{"compound": "BiCuS2", "space_group": "Pnma", "method": "r2SCAN", "shear modulus [GPa]": 26, "Young's modulus [GPa]": 67}
{"compound": "tetragonal Ni₂YSi₂", "space_group": "I4/mmm", "method": "PBE", "shear modulus [GPa]": 71, "Young's modulus [GPa]": 182}